r²SCAN+rVV10 predicts that WCl5 on clean α-Al2O3(0001) (coverage 0.73 per nm², intact) (remark: at best metastable, as a reacted form is lower in r2SCAN+rVV10; a bond of the surface opens) has a shortest bond from adsorbate Cl to surface Al of 2.23 Å, a shortest bond from adsorbate W to surface O of 1.79 Å and a largest change in W-Cl bond length on adsorption of 0.355 Å.
r2SCAN meta-GGA predicts that a Zn atom (bonded to 4 O; to 5 O without the defect; 3.50 Å from the defect) at an O vacancy holding one H (charge -1; as H on metal; the missing O was bonded to 2 In and 1 Ga; nearest metals In at 1.9 Å, Ga at 2.1 Å, In at 2.3 Å, Zn at 2.7 Å and Zn at 3.2 Å) in amorphous In-Ga-Zn oxide (In:Ga:Zn = 2:1:1) (remark: such values missed their lab check; a learned potential made the glass; it may ionize in a larger cell; metals trap two of the electrons, and in HSE06 such forms are almost never as stable as charge +1) has a quadrupole coupling C_Q of ⁶⁷Zn of 37.9 MHz and a field-gradient asymmetry η of 0.39.
rev-vdW-DF2//r²SCAN+rVV10 gives the reaction O-H* + Ru(tmm)(CO)3 → O-Ru(CO)3(tmm·H)* (Ru(tmm)(CO)3 = tricarbonyl(trimethylenemethane)ruthenium) at a full inhibitor layer of butyltrihydroxysilane (bound by Si(nBu)(OH)3 → SiC4H11O3* + H*; 2.8 per nm²), less one molecule per cell, on methyl-terminated amorphous SiO2 with residual OH (2.8 Si-CH3 and 1.4 OH per nm²), a model of SiOCH (1.45 nm² cell) (remark: not checked against measurements; a surface atom is drawn up, over an unknown barrier; one patch of a glass that a learned potential made; the slab may have a lower form) a reaction energy (from the separated reactants to the adsorbed products) of -0.15 eV.
PBEsol at r²SCAN's lattice gives the Sb_Si-N_i complex in Si (silicon) (charge 0, Cs symmetry) a mean distance from N to 2 Si neighbours (for the defect's N, 64-site cell, one k-point) of 1.732 Å.
harmonic transition-state theory on r²SCAN+rVV10//rev-vdW-DF2 predicts that RhCl(CO)2(a) + BH2(a) → Rh(CO)2(a) + BH2Cl(a) on a Rh(111) surface (remark: the same calculation in rev-vdW-DF2 missed its lab check on barriers; the slab's lower magnetic state isn't used) has a log10 of the forward rate constant in s⁻¹ (200 °C, per site at unit coverages) of 4.9, a log10 of the forward rate constant in s⁻¹ (300 °C, per site at unit coverages) of 6.2, a log10 of the forward rate constant in s⁻¹ (400 °C, per site at unit coverages) of 7.1 and a log10 of the backward rate constant in s⁻¹ (300 °C, per site at unit coverages) of 7.9.
PBE0-D3(BJ)/SMD//B3LYP-D4 predicts that the acid hydrolysis of the Si–Br bond in SiH2(SiH3)–Br (a cluster model of halogen-etched silicon) by H3O⁺ in aqueous solution (3 further explicit waters, etchant at 1 mol/L, associative path) (remark: this method missed its lab check; rough, as its top isn't a saddle; probably too high, as the hydronium must stay beside the bond) has a Gibbs energy barrier at 25 °C (largest rise from the reactants or any minimum reached first) of 54.8 kJ/mol and a log10 of the Eyring rate per bond in s⁻¹ (25 °C, 1 mol/L of etchant) of 3.2.
binary-encounter-Bethe (BEB) theory on Hartree-Fock orbitals with an ωB97M-V threshold gives gaseous HfCl3(OtBu) (name: (tert-butoxo)trichlorohafnium) (remark: not checked against measurements; Hartree-Fock's electronic state may differ from DFT's) an electron-impact ionization rate coefficient (Maxwellian electrons, kT = 2 eV) of 3.4e-16 m³/s, an electron-impact ionization rate coefficient (Maxwellian electrons, kT = 3 eV) of 3.5e-15 m³/s, an electron-impact ionization rate coefficient (Maxwellian electrons, kT = 5 eV) of 2.7e-14 m³/s and an electron-impact ionization rate coefficient (Maxwellian electrons, kT = 10 eV) of 1.5e-13 m³/s.
ωB97M-V/SMD//B3LYP-D4 predicts that aqueous-phase Si–C scission by HF2⁻ in the Si(OH)3-CH(SiH3)2 cluster model of SiC or SiCO (3 further explicit waters, etchant at 1 mol/L, associative path) (remark: this method missed its lab check) has an electronic energy of the reactant complex relative to the separated reactants of -59.2 kJ/mol, an electronic energy of the first transition state relative to the separated reactants (Si-F forms) of -15.7 kJ/mol, an electronic energy of the intermediate relative to the separated reactants (adduct) of -42.4 kJ/mol, an electronic energy of the second transition state relative to the separated reactants (Si-C breaks and H transfer) of 51.2 kJ/mol and an electronic energy of the product complex relative to the separated reactants of -145.9 kJ/mol.
LC-ωPBE-D3(BJ)/SMD//B3LYP-D4 with no outer waters predicts that the aqueous conversion of [In(C3H4N2)(H2O)5]³⁺ (octahedral, singlet, ligand bound by 1 ring N, protonated at ring N) to [In(C3H4N2)(H2O)7]³⁺ (dodecahedral, singlet, ligand bound by 1 ring N, protonated at ring N) (balanced by liquid water; ligand, in any protonation state: imidazole) (remark: not checked against measurements) has a standard Gibbs energy change at 25 °C of 49.1 kJ/mol.
r2SCAN meta-GGA predicts that W on Cu's site at the extrinsic stacking fault on (111) in Cu (copper) (space group Fm-3m, cubic) (remark: this method missed its lab check) has a change in the fault energy per 1% of sites (estimated for a dilute random solution) of 3.4 mJ/m².
transition-state theory on rev-vdW-DF2//r²SCAN+rVV10 gives MoCl5 adsorbed on bare Ta(110) (1.23 nm² cell, gas at 10 Pa) (remark: this method missed its lab check on desorption; a lower, reacted state exists) a log10 of the equilibrium fractional coverage by the intact molecule, ignoring reactions (250 °C) of 0.0.
HSE06 hybrid DFT gives a stack of Al2O3 on In-terminated InAs(001) (interface 1, the upper cation-terminated (001) face of InAs against Al2O3) (remark: one small model of the interface; this method missed its lab check) a valence band offset (VBM of InAs less that of amorphous Al2O3) of 2.34 eV and a conduction band offset (CBM of amorphous Al2O3 less that of InAs) of 2.85 eV.
r²SCAN+rVV10 predicts that lanthanum-doped tetragonal ZrO2 (space group P42/nmc) with La on 12.5% of its cation sites and compensating vacancies on 3.12% of its O sites (clamped to the polar phase's (001) plane at 0% biaxial strain, in its own lowest orientation, one quasi-random Zr28La4O62 cell) (remark: the tetragonal cell is distorted, and is tetragonal only on average) has a volume per cation site of 34.89 Å³ and a mean in-plane stress (positive if tensile) of 0.8 GPa.
ωB97X-D3(BJ) predicts that gaseous RuH(CH3O)(tmm)(CO)2 (tmm: trimethylenemethane) (remark: a species has a lower, rearranged form) has a dipole moment of 2.64 D.
r²SCAN+rVV10 gives a substrate-free ZrO2 film with a thickness of 12 cation layers, cut parallel to the (101) plane of the polar Pca21 crystal (polar axis c, bare, faces named by its polarization as cut) (remark: not checked against measurements; the film left that phase as it relaxed, and what it became depends on the search) an excess stress per face along the cell's 5.06 Å edge (positive if tensile) of -4.20 N/m, an excess stress per face perpendicular to the cell's 5.06 Å edge (positive if tensile) of 4.48 N/m and a magnitude of the shear excess stress per face along the cell's 5.06 Å edge of 0.04 N/m.
HSE06 on r²SCAN geometries predicts that a Ga atom (bonded to 4 O; 3.59 Å from the defect) at an O vacancy holding two H (charge +2; as one H on metal and a hydroxyl; the missing O was bonded to 2 In, 1 Ga and 1 Zn; nearest metals Ga at 1.7 Å, In at 2.2 Å, Zn at 2.6 Å, In at 2.7 Å and Ga at 3.7 Å) in amorphous indium gallium zinc oxide with an atomic ratio of In:Ga:Zn = 1:3:2 (remark: such values missed their lab check; a learned potential made the glass) has a quadrupole coupling C_Q of ⁷¹Ga of -20.0 MHz.
r2SCAN meta-GGA predicts that an extra Cd atom in amorphous Al2O3 (charge +2, mean over cells) (remark: not checked against measurements; a learned potential made the glass; a lower path may be missing) has a barrier to migrate 10 Å from its lowest site of 3.44 eV.
r2SCAN meta-GGA gives an O atom (neighbours Zn at 1.84 Å (which has 3 O), Zn at 1.90 Å (4 O), In at 2.07 Å (6 O)) in low-density a-InGaZnO4 (ρ = 4.75 g/cm³) (defect-free, quenched sample 3) (remark: not checked against measurements; a learned potential made the glass) an initial-state O 1s binding-energy shift (relative to its element's mean in the defect-free film) of -0.28 eV.
GGA-PBEsol predicts that the point defect Si_i in ferroelectric orthorhombic hafnium oxide (in the lowest form on its migration path) (remark: a rival form or path lies close; not checked against measurements) has a lowest principal value of the elastic dipole (positive if it expands the crystal) (charge +4, Fermi level at the valence band top) of 9.1 eV, a middle principal value of the elastic dipole (positive if it expands the crystal) (charge +4, Fermi level at the valence band top) of 17.2 eV and a highest principal value of the elastic dipole (positive if it expands the crystal) (charge +4, Fermi level at the valence band top) of 40.9 eV.
rev-vdW-DF2 gives an acetic acid molecule adsorbed on the bare (110) surface of NiAl (coverage 1.08 per nm², reacted: split into C2H3O (on Al and Ni) and OH (on Al and Ni), 1 C-O bond opened) (remark: the same calculation in r2SCAN+rVV10 missed its lab check; other products may be lower) a reactive adsorption energy from the gas (negative if exothermic) of -1.04 eV.
RPBE ΔSCF on r²SCAN+rVV10 geometries predicts that a surface Si atom (bonded to 4 Ti and 3 Si, and to Ga of the adsorbate; level with the adsorbate-free surface's top heavy atom) beside reacted GaMe3 (split into C2H6Ga (on Si and Ti) and CH3 (on Si and Ti)) on clean (001)-oriented C54 TiSi2 surface (coverage 0.64 per nm²) (remark: its lab check passed, but had no case like this; the thin slab distorts; the surface is metastable, as it has a lower form; other products may be lower) has a core-level Si 2p3/2 binding energy (from the Fermi level, calibrated to one measured line) of 99.08 eV and a core-level Si 2p3/2 binding-energy shift (relative to the substrate's own line) of 0.00 eV.
GGA-PBEsol gives monoclinic (P21/c) HfO2 with La on 6.25% of the cation sites, compensating vacancies on 1.56% of the O sites and uncompensated vacancies on 1.56% of the O sites (stress-free, one quasi-random Hf30La2O62 cell) (remark: not checked against measurements; the gap is narrow, which makes responses unsure) a mean static permittivity (at fixed strain) of 20.2, a mean optical permittivity of 5.71, a lowest principal static permittivity (at fixed strain) of 16.4, a middle principal static permittivity (at fixed strain) of 20.6 and a highest principal static permittivity (at fixed strain) of 23.5.
HSE06 hybrid DFT gives an added C atom (bonded to 2 C at 1.29 to 1.31 Å with an angle of 175°; 2.3 Å into the 4H-SiC from the interface at the C face (000-1) of 4H-SiC) at interstitial C (charge +2; 2.3 Å into the 4H-SiC from the interface at the C face (000-1) of 4H-SiC) in a stack of SiO2 on the polar faces of 4H-SiC (remark: one small model of the interface) an intrinsic-atomic-orbital (IAO) charge of C (ground state) of 0.17 e.
PBE0-D3(BJ)//ωB97X-D3(BJ) gives the product complex for the gas-phase ligand-exchange reaction ReCl5 + AlH3 → ReHCl4 + AlH2Cl (triplet) (remark: not checked against measurements; strong spin-orbit coupling is left out) an enthalpy at 298 K relative to the separated reactants of -281.5 kJ/mol.
r2SCAN meta-GGA gives an O atom (bonded to 2 In and 1 Ga at 1.82 to 2.10 Å) in amorphous indium gallium zinc oxide with an atomic ratio of In:Ga:Zn = 2:3:1 (defect-free, quenched sample 1) (remark: such values missed their lab check; a learned potential made the glass) a quadrupole coupling C_Q of ¹⁷O of 5.38 MHz and a field-gradient asymmetry η of 0.57.
B2GP-PLYP-D3(BJ)//ωB97X-D3(BJ) gives gaseous AsClBr2 (name: dibromochloroarsine) a vertical ionization energy of 10.19 eV.
PBEsol + Landauer transport gives the Σ35 (513)[11-2] symmetric tilt grain boundary in bcc W (remark: the same calculation in r2SCAN missed its lab check) a specific resistance of 1.25 fΩ m², a mean electron reflection probability of 53.5 % and a Landauer conductance per area of 0.4277 ×10¹⁵ S/m².
B2GP-PLYP-D3(BJ)//ωB97X-D3(BJ) gives the gas-phase dipolar dissociation e⁻ + InCl3(NH3) → InCl3⁻ + NH3⁺ + e⁻ (remark: not checked against measurements) a thermochemical threshold energy at 0 K of 8.87 eV.
scalar-relativistic CCSD(T) predicts that an isolated system of one neutral molybdenum atom and one neutral lead atom (lowest electronic state found, classical scattering by the repulsive part of the potential, by centre-of-mass energy) (remark: not checked against measurements) has a momentum-transfer cross section (at 100 eV) of 5.78 Å², a momentum-transfer cross section (at 300 eV) of 3.67 Å², a momentum-transfer cross section (at 1000 eV) of 2.10 Å² and a momentum-transfer cross section (at 3000 eV) of 1.17 Å².
GGA-PBEsol predicts that Ga-substituted wurtzite Al0.67Sc0.33N (16.7% cation-site substitution) ((0001) film at +3% biaxial strain, one quasi-random Al24Sc16Ga8N48 cell, uniform polarization reversal through the layered hexagonal structure) (remark: the same calculation in r2SCAN+rVV10 missed its lab check; real films switch at far lower fields) has an intrinsic coercive field from the path's steepest slope (forward) of 9.9 MV/cm and an intrinsic coercive field from the path's steepest slope (backward) of 9.7 MV/cm.
harmonic transition-state theory on r²SCAN+rVV10//rev-vdW-DF2 predicts that the bond scission of adsorbed CH3CH2OH that gives CH3CHOH* and H* on nickel (111) (remark: the same calculation in rev-vdW-DF2 missed its lab check on barriers) has a log10 of the forward rate constant in s⁻¹ (200 °C) of 4.4, a log10 of the forward rate constant in s⁻¹ (300 °C) of 5.9, a log10 of the forward rate constant in s⁻¹ (400 °C) of 6.9, a log10 of the backward rate constant in s⁻¹ (300 °C, per site at unit coverages) of 6.8 and a log10 of the reaction probability per collision from the gas (300 °C) of -3.5.
r²SCAN+rVV10 gives the reaction Si-CH3 + H2 → Si-H + CH4 of one molecule with one Si-CH3 bond in amorphous SiC:H with a hydrogen content of 42 at.% (simulation cell Si40C44H60) (at one 1.88 Å bond picked for a low transition state and for a low product, with the attacked Si bonded to 2 C and 2 Si, and the leaving C to 3 H and 1 Si at angles of 108°, 109° and 114° to the bond, with the molecule beside it, before it reacts) (remark: the glass is a bond-switching model) a Bader charge of the attacked Si of 1.48 e, a Bader charge of the leaving C of -0.71 e, a Bader charge of the molecule's attacking H of 0.01 e and a Bader charge of the transferred H of -0.03 e.